Computed values

Pt3Sn [P63/mmc] was studied in HSE06, where its calculated band gap equals 0.00 eV. trigonal ordered PbSi0.25Ge0.75 [P3m1] was studied in optB88-vdW, where its volume equals 33.0 Å³/atom. tetragonal Ag1 La2 [P4/mmm] was studied in r2SCAN, where its density equals 6.902 g/cm³, its mean distance to the nearest neighbour equals 3.369 Å, its lattice constant a equals 3.799 Å, its lattice constant c equals 12.86 Å and its mean distance from the Ag site to its 12 nearest neighbours equals 3.462 Å. trigonal C1 N1 Nb2 Zr2 [P3m1] was studied in PBEsol (remark: without LO-TO splitting), where its highest zone-center phonon frequency equals 594 cm-1. rhombohedral ordered Ba0.5Sr0.5F [R-3m] was studied in BLYP, where its volume equals 29.5 Å³/atom. Ag2In2Se3S [Pm] (+2% uniaxial strain along [010]) was studied in HSE06, where its volume equals 28.0 Å³/atom. BaSrCa3Te5 [Cm] was studied in r2SCAN, where its volume equals 35.8 Å³/atom. Within HSE06, tetragonal Cd1 S2 Se1 Zn2 [I-4m2] (at 2 GPa) is found to have a calculated band gap of 2.54 eV.